Simulation summary

SnGeBi2Sb2Te8 (C2/m, no. 12) was studied in rev-vdW-DF2, where its energy of mixing from SnBiSbTe4 and GeBiSbTe4 in the C2/m structure equals 1.371 meV/atom.